First-principles data

Formula; Case; Theory; Remark; Result
AlCl3 adsorbed on the Ir(111) surface precovered with 4.8 × 10^14 AlCl/cm²; surface cell area 1.03 nm²; rev-vdW-DF2; an adsorbed state may be short-lived; "shortest interfacial Al–Ir bond, adsorbate Al to surface Ir 2.46 Å; shortest interfacial Cl–Ir bond, adsorbate Cl to surface Ir 2.52 Å; longest aluminum-chlorine bond length in the adsorbate 2.29 Å"
AlH(CH3) on the Al/Ir-terminated (110) surface of IrAl at an initial CH2CHCH2 coverage of 2.9 nm⁻²; surface cell area 1.02 nm²; rev-vdW-DF2; a bond is so stretched that an adsorbate may be little more than its pieces; "shortest interfacial Al–Ir bond, adsorbate Al to surface Ir 2.38 Å; shortest Al_ads–Al_surf distance 2.93 Å; shortest interfacial H–Ir bond, adsorbate H to surface Ir 1.64 Å; r(Al–C) within the adsorbate 1.96 Å; r(C–H) within the adsorbate 1.10 Å"